Computed values

[r²SCAN] amorphous 2:3:1 indium-gallium-zinc oxide, O atom (bonded to 1 Ga and 2 Zn; 3.25 Å from the defect) at an O vacancy holding two H (charge +2; as one H on metal and a hydroxyl; the missing O was bonded to 1 In and 2 Ga; nearest metals Ga at 1.9 Å, In at 1.9 Å, Ga at 3.1 Å, Ga at 3.2 Å and Ga at 3.6 Å) (remark: such values missed their lab check; a learned potential made the glass; includes a lasting rearrangement of the glass): quadrupole coupling C_Q of ¹⁷O = 3.99 MHz, field-gradient asymmetry η = 0.83
[HSE06 on r²SCAN geometries] amorphous In-Ga oxide (In:Ga = 1:1), O atom (bonded to 1 In and 2 Ga; 2.52 Å from the defect) at an O vacancy holding one H (charge +1; as H on metal; the missing O was bonded to 1 In and 2 Ga; nearest metals Ga at 1.6 Å, In at 2.2 Å, Ga at 2.8 Å, In at 3.4 Å and Ga at 3.6 Å) (remark: such values missed their lab check; a learned potential made the glass; includes a lasting rearrangement of the glass): quadrupole coupling C_Q of ¹⁷O = 6.49 MHz
[LAK on r²SCAN geometries] amorphous indium zinc oxide with an atomic In:Zn ratio of 1:2, O atom (bonded to 1 In and 3 Zn at 1.95 to 2.12 Å), quenched sample no. 3, free of defects (remark: such values missed their lab check; a learned potential made the glass): quadrupole coupling C_Q of ¹⁷O = -2.09 MHz
[HSE06 on r²SCAN geometries] amorphous gallium zinc oxide with an atomic Ga:Zn ratio of 5:1, O atom (bonded to 3 Ga; 2.80 Å from the defect) at interstitial H (charge -1; as H on metal; nearest metals Ga at 1.5 Å, Zn at 2.0 Å, Ga at 3.0 Å, Ga at 3.3 Å and Ga at 3.3 Å) (remark: such values missed their lab check; a learned potential made the glass; usually not the lowest form at this charge; includes a lasting rearrangement of the glass): quadrupole coupling C_Q of ¹⁷O = 4.94 MHz